Simulation summary

PBEsol ΔSCF on r²SCAN+rVV10 geometries run on hydroxylated monoclinic ZrO2(-111) surface (4.5 bridging OH/nm²), surface Zr atom (bonded to 6 O; 1.8 Å below the adsorbate-free surface's top heavy atom) beside intact adsorbed GaEt3, surface coverage 0.75 nm⁻² (remark: its lab check passed, but had no case like this; a bond of the surface opens; less sure for a transition metal in a compound) finished: E_B(Zr 3d5/2) − E_B(substrate Zr 3d5/2) = 0.00 eV